Calculated properties

compound	symmetry	system	functional	calculated widest gap near the Fermi level [eV]	calculated gap between filled and empty levels [eV]
Ca2Ta2O7	C2/m, #12	vanadium at the Ta position, 1 in every 6 substituted	GW (G₀W₀@PBEsol)	6.223	6.223